Simulation summary

CsCl-type AlPd, (110) slab, 6.5 Å thick layer by GGA-PBE => vacuum work function 4.68 eV
ZnRu2Si [P4/mmm], (110) slab, 4.1 Å thick layer by GGA-PBEsol => vacuum work function 4.78 eV